* CaNb3O6 [Immm], substitutional vanadium impurity at the niobium site (6-fold site), 1 of 12 replaced: r2SCAN+D3(BJ)-ATM spin polarisation near the Fermi level 37.98 %, net spin moment of the cell 3.917 μB, largest spin moment on one atom 1.901 μB
* HfMnSi [Pnma]: PBEsol (remark: doubtful: the average over energy may be far from the value at the Fermi level itself, and can even change the other way) spin polarisation near the Fermi level 17.74 %
* MnCoPtAl(110) surface [F-43m], 8.4 Å thick film: LDA (VWN) (remark: doubtful) spin polarisation near the Fermi level -15.86 %
* Y6CuBi2 [P31m], neutral Bi-on-Y antisite (11-fold site), 27-atom cell: PBEsol spin polarisation near the Fermi level -0.02 %
* VMnFeAl [F-43m], Sn_{Al} center, 1 of 8 replaced: r2SCAN (remark: doubtful: the cells may be in different spin or electronic states, so their differences needn't come from the stated change) spin polarisation near the Fermi level -76.73 %, largest spin moment on one atom 1.584 μB
* cubic Laves phase YbFe2: r2SCAN spin polarisation near the Fermi level -82.66 %, largest spin moment on one atom 2.619 μB
* MnB4(010) surface [Pnnm], 16.0 Å thick film: mBEEF (remark: doubtful) spin polarisation near the Fermi level -8.20 %
* Ti5Fe4Rh [P4/mmm]: PBEsol (remark: doubtful) spin polarisation near the Fermi level 19.99 %, largest spin moment on one atom 0.281 μB
* MoCr3Rh4(100) surface [I4/mmm], 3.7 Å thick film: r2SCAN (remark: not the ground state; doubtful: the run may have ended in a false, metastable or unconverged electronic or spin state) spin polarisation near the Fermi level 37.37 %
* Ti4NiZn(110) surface [P4/mmm], 8.4 Å thick film: HSE06 (remark: doubtful: the cells may be in different spin or electronic states, so their differences needn't come from the stated change) spin polarisation near the Fermi level 1.62 %
* K2PtCl6-type K2RuBr6, Ru_{Br}^{0} center, supercell size: 36 atoms: r2SCAN (remark: doubtful: the cell, or its vacuum, may be too small for this result) spin polarisation near the Fermi level -45.16 %, net spin moment of the cell 4.115 μB
* FeTaTe3 [P21/m], 2D slab, N = 2 layers: rev-vdW-DF2 (remark: doubtful) spin polarisation near the Fermi level 11.52 %
* Hf8Co4Cu3Rh [I4/mmm]: r2SCAN spin polarisation near the Fermi level 19.12 %, largest spin moment on one atom 1.491 μB, energy of mixing from Hf2CoRh and Hf2CoCu in the P4/mmm structure -25.14 meV/atom
* MnPt3(0001) surface [P63/mmc], 11.2 Å thick film: PBEsol (remark: doubtful) spin polarisation near the Fermi level 10.93 %
* Mg2TiAu3(110) surface [P4/mmm], 8.9 Å thick film: HSE06 (remark: doubtful) spin polarisation near the Fermi level 5.89 %
* Hf3MnN [Cmcm], neutral Hf vacancy (site 1 of 2), 30-atom cell: r2SCAN spin polarisation near the Fermi level -18.33 %, net spin moment of the cell 15.14 μB, largest spin moment on one atom 3.481 μB
* Nb2Cu3Al(10-10) surface [P63/mmc], 12.8 Å thick film: HSE06 (remark: doubtful) spin polarisation near the Fermi level -26.95 %
* TiGaF6 [R-3], Cu_{i}^{0} center, supercell size: 32 atoms: MVS spin polarisation near the Fermi level 99.91 %, net spin moment of the cell 3 μB, largest spin moment on one atom 0.845 μB
* FeRh2Al8, (001) film, about 11 Å thick (on the ordered crystal's own axes), with Ga for the outermost Al: HSE06 (remark: doubtful) spin polarisation near the Fermi level 6.53 %
* Ni5Au4 [I4/mmm]: r2SCAN spin polarisation near the Fermi level -68.26 %, largest spin moment on one atom 0.627 μB
* Mg7TiH16 [Fm-3m]: LAK (remark: doubtful) spin polarisation near the Fermi level -43.41 %
* Zr10FeSb5 [C2], Ti_{Zr} center (6-fold site), 1 of 20 replaced: HSE06 (remark: doubtful: the cells may be in different spin or electronic states, so their differences needn't come from the stated change) spin polarisation near the Fermi level -5.43 %, net spin moment of the cell 5.824 μB
* Ni13Au3 [Amm2], Pt_{Au} center (next to 2 Au and 10 Ni), 1 of 6 replaced: LDA (remark: doubtful: the average over energy may be far from the value at the Fermi level itself, and can even change the other way) spin polarisation near the Fermi level -59.57 %
* Pt5Ni, (010) film, about 12 Å thick, with Cu for the outermost Pt: vdW-DF2 spin polarisation near the Fermi level -16.44 %, largest spin moment on one atom 0.433 μB